La₅Ag₄Al [No. 123] by LAK (remark: doubtful: it includes the strain energy of another functional's geometry) => formation energy -0.25 eV per atom
Ca3PbH2 [Cmcm] by hybrid DFT (HSE06) => formation energy -0.66 eV per atom
HfAu₄Zn [No. 12] by DFT (r2SCAN) => formation energy -0.40 eV per atom
CuGaSe₂ (copper gallium diselenide) [No. 84] by PET-OMat-S (machine-learned potential) => formation energy -0.36 eV per atom [experimental value: CuGaSe2 (I-42d): formation enthalpy = -316.6 kJ/mol]
ZrPt₂Se₄Te₂ [No. 8] by rev-vdW-DF2 => formation energy -0.61 eV per atom
CaPdS₂O [No. 63] by DFT-PBEsol => formation energy -1.00 eV per atom
YGaBr₆ [No. 225] by hybrid DFT (HSE06) (remark: doubtful: it includes the strain energy of another functional's geometry) => formation energy -1.32 eV per atom
Li₂TaO₃ [No. 12], C2/m ordering by DFT-PBEsol => formation energy -2.45 eV per atom
Au₂HgSiS₃Se [No. 8] by BEEF-vdW (remark: doubtful: it relaxed to a cell whose proportions differ from the given one's by over 8%) => formation energy -0.21 eV per atom
WZrTiSe₆ [No. 8] by r²SCAN+rVV10 => formation energy -1.02 eV per atom
Cd2Al3 [P-3m1] by optB86b-vdW (remark: doubtful: it includes the strain energy of another functional's geometry) => formation energy 0.28 eV per atom
ordered CdPbSSe₀.₅Te₀.₅ [No. 38] by PET-OMat-S (machine-learned potential) => formation energy -0.45 eV per atom